1. Mo5Pt4 (space group I4/mmm), (110) face, 5.9 Å thin film: DFT-LDA (remark: doubtful: it includes the strain energy of another functional's geometry) surface energy γ 2.77 J m-2